Calculated properties

low-density amorphous InGaZnO$_4$ (5.53 g/cm³), O atom (neighbours Ga at 1.85 Å (which has 4 O), Ga at 1.89 Å (3 O), Zn at 2.01 Å (4 O); 2.94 Å from the defect) at an O vacancy (charge +1; the missing O was bonded to 1 In and 2 Ga; nearest metals Ga at 1.7 Å, In at 1.8 Å, Ga at 2.5 Å, Zn at 3.4 Å and In at 3.4 Å); r2SCAN (remark: not checked against measurements; a learned potential made the glass; this form is never the stable one in HSE06); isotropic hyperfine interaction constant of the ¹⁷O nucleus: -86.0 MHz; smallest-magnitude principal value of the ¹⁷O hyperfine tensor: -74.0 MHz; principal ¹⁷O hyperfine coupling constant of intermediate magnitude: -75.0 MHz; principal value of A(¹⁷O) with the largest magnitude: -110 MHz